compound	symmetry	system	method	result
Sc4HfN5	Immm	B substituting for N (site 3 of 3), 20% B	PBEsol	density of states within about 0.4 eV of the Fermi energy 0.297 states/eV per atom
intermetallic W3MoCr2	No. 123	(110)-oriented surface, 8.6 Å film	HLE17	work function 5.09 eV